Computed values

IrCo2 (space group P-3m1, no. 164), under uniaxial strain of +2.4% in the [0001] direction, other dimensions fixed by MACE-MPA-0 (machine-learned potential) (remark: not the ground state) → energy relative to the unstrained structure 9.238 meV atom⁻¹, axial stress under uniaxial loading (tensile positive) 9.552 GPa
ZnSO4 (space group Pnma), -3% biaxial strain in the (100) plane by PET-MAD-S 1.6 (machine-learned potential) → energy relative to the unstrained structure 7.329 meV atom⁻¹, average in-plane normal stress (+ tensile, − compressive) -3.575 GPa